Computed values

We ran HSE06 on r2SCAN geometries on a Zn atom (bonded to 4 O; 2.83 Å from the defect) at an O vacancy (charge +2; the missing O was bonded to 1 In, 1 Ga and 2 Zn; nearest metals Ga at 2.4 Å, In at 2.5 Å, Zn at 2.5 Å, Zn at 2.8 Å and Ga at 3.2 Å) in amorphous InGaZnO4 with a low mass density of 5.53 g cm⁻³ (remark: such values missed their lab check; a learned potential made the glass) and found that its ⁶⁷Zn quadrupole coupling C_Q (eQV_zz/h) is -27.7 MHz.